rhombohedral Al2PtSr (R-3m, #166), (10-10) surface, t_film = 9.9 Å | DFT (LDA) | density of states within about 0.2 eV of the Fermi level 0.577 states/eV per atom
cubic CaLi2Ge (Fm-3m, #225), (110) surface, t_film = 9.3 Å | DFT (LDA) | density of states within about 0.2 eV of the Fermi level 0.068 states/eV per atom
NbTiO4, film, in (110) orientation,, film thickness ca. 7 Å, Miller indices {100} in the underlying tetragonal lattice, Se substitution at the outermost O positions | DFT (r2SCAN) | density of states within about 0.2 eV of the Fermi level 0.354 states/eV per atom
WTiO4 (P21212), (100) surface, 11.6 Å film | SOGGA | density of states within about 0.2 eV of the Fermi level 0.397 states/eV per atom